formula, symmetry, functional, calculated band gap [eV]
HgAlS2, P21/c, DD-RSH-CAM with spin-orbit coupling, 3.31